Calculated properties

Task: estimate the r2SCAN with spin–orbit coupling result for holes in AlSiTe3 in P-31m (remark: The undoped crystal's own electrons and holes change the coefficient by 10 μV/K or more up to 10¹⁸ per cm³ at 900 K, and the second set's often at heavier doping and lower temperature too. Those values hang on the gap, and on giving electrons and holes the same relaxation time. r2SCAN usually makes a gap too narrow. HSE06 gives these bands a gap of 1.47 eV).
Answer: thermopower at 600 K for a doping level of 1e+18 cm⁻³ 637 μV K⁻¹, thermopower at 600 K for a doping level of 1e+19 cm⁻³ 442 μV K⁻¹, thermopower at 600 K for a doping level of 1e+20 cm⁻³ 268 μV K⁻¹ and thermopower at 600 K for a doping level of 1e+21 cm⁻³ 138 μV K⁻¹

Task: estimate the HSE06 with spin–orbit coupling result for electrons in BiInTe2 in R3m.
Answer: thermopower at 600 K for a doping level of 1e+18 cm⁻³ 14 μV K⁻¹, thermopower at 600 K for a doping level of 1e+19 cm⁻³ -3 μV K⁻¹, thermopower at 600 K for a doping level of 1e+20 cm⁻³ -112 μV K⁻¹ and thermopower at 600 K for a doping level of 1e+21 cm⁻³ -75 μV K⁻¹

Task: estimate the HSE06 with spin–orbit coupling result for holes in Be2GeSiP4 in I-4.
Answer: thermopower at 600 K for a doping level of 1e+18 cm⁻³ 621 μV K⁻¹, thermopower at 600 K for a doping level of 1e+19 cm⁻³ 424 μV K⁻¹, thermopower at 600 K for a doping level of 1e+20 cm⁻³ 236 μV K⁻¹ and thermopower at 600 K for a doping level of 1e+21 cm⁻³ 82 μV K⁻¹

Q: What does r2SCAN with spin–orbit coupling give for electrons in Cu2B2SeS3 in C2?
A: The thermopower at 600 K for a doping level of 1e+18 cm⁻³ is -521 μV K⁻¹, the thermopower at 600 K for a doping level of 1e+19 cm⁻³ is -328 μV K⁻¹, the thermopower at 600 K for a doping level of 1e+20 cm⁻³ is -170 μV K⁻¹ and the thermopower at 600 K for a doping level of 1e+21 cm⁻³ is -70 μV K⁻¹.